Computed values

Ta3HfC4 (Pm-3m), neutral Hf on the Ta site, 32-atom host supercell / RPBE (remark: doubtful) / DOS within ~0.4 eV of E_F 0.297 states/eV per atom
NbTa3Se8 (P-6m2) / PBE+rVV10L / DOS within ~0.4 eV of E_F 0.544 states/eV per atom
Mo2As3P (Cm) / LAK / DOS within ~0.4 eV of E_F 0.276 states/eV per atom
SbIn2As3 (P-6m2) / LDA / DOS within ~0.4 eV of E_F 0.407 states/eV per atom
B1 aluminum arsenide / PBE+D3(BJ) / DOS within ~0.4 eV of E_F 0.363 states/eV per atom
TiMoS3Te (P3m1), Sb substituting for S (site 1 of 3), 16.7% Sb doping / LDA (remark: doubtful) / DOS within ~0.4 eV of E_F 0.673 states/eV per atom
Sn2CuAg5 (Pm), Au substituting for Ag (site 2 of 5), 20% Au-doped, at a (001) biaxial strain of +0.8% (ordered structure's axes) / LDA (VWN) / DOS within ~0.4 eV of E_F 0.276 states/eV per atom
MoTa (Cmmm) / PBEsol / DOS within ~0.4 eV of E_F 0.700 states/eV per atom
Ni20Mg3B6 (Fm-3m) / LDA (remark: doubtful) / DOS within ~0.4 eV of E_F 0.718 states/eV per atom
LaGa2 (P6/mmm), neutral O interstitial, 24-atom cell / PBEsol / DOS within ~0.4 eV of E_F 0.476 states/eV per atom
W3Nb (Fm-3m) / PBE / DOS within ~0.4 eV of E_F 0.413 states/eV per atom / isotropic shear modulus μ (Hill approximation) 120.0 GPa / Young's modulus (Voigt–Reuss–Hill average) 313.6 GPa / ω_max(Γ) of the simulation cell 239.9 cm-1 / ΔH_mix from the Im-3m end members Nb and W -70.37 meV/atom / ν_VRH 0.307
Si4Ge2CSn (P3m1) / PBE / DOS within ~0.4 eV of E_F 0.167 states/eV per atom
Mo3TiC3N (P3m1) / r²SCAN / DOS within ~0.4 eV of E_F 0.479 states/eV per atom
VMo3S7Se (P3m1), Cr substituting for Mo (site 3 of 3), 16.7% Cr doping / r2SCAN+rVV10 / DOS within ~0.4 eV of E_F 0.145 states/eV per atom / degree of spin polarisation around E_F -34.74 % / M_tot per cell 1.919 μ_B / largest on-site spin moment 0.998 μ_B
Si2GeSn (P-6m2), neutral Sn vacancy, 32-atom host supercell / PBEsol / DOS within ~0.4 eV of E_F 0.231 states/eV per atom
MoTaSe4 (P-6m2), W substituting for Mo, -0.75% biaxial strain in the (0001) plane, 1/4 doping / LDA / DOS within ~0.4 eV of E_F 0.374 states/eV per atom
Cu2SrAs2 (I4/mmm), Au substituting for Cu, sublattice concentration 1/10 / LDA / DOS within ~0.4 eV of E_F 0.346 states/eV per atom
ZnNi4Zr (F-43m), neutral Zr vacancy, 24-atom host supercell / PBE / DOS within ~0.4 eV of E_F 0.754 states/eV per atom
HgLiNa (P-6m2) / PBE+D3(BJ) / DOS within ~0.4 eV of E_F 0.456 states/eV per atom
molybdenum phosphide (P-6m2) / WC / DOS within ~0.4 eV of E_F 0.397 states/eV per atom
AlGa2PSb2 (P3m1), Se substituting for Sb (next to 1 Al and 3 Ga), sublattice concentration 1/8 / r²SCAN / DOS within ~0.4 eV of E_F 0.170 states/eV per atom
Zr2Hf3N5 (R-3m), O substituting for N (next to 6 Hf), 6.67% O doping / PBE / DOS within ~0.4 eV of E_F 0.321 states/eV per atom
InGa2N3 (P21/m) / RPBE (remark: doubtful) / DOS within ~0.4 eV of E_F 0.013 states/eV per atom
PbTa3 (Pm-3n) / r²SCAN (remark: doubtful) / DOS within ~0.4 eV of E_F 0.812 states/eV per atom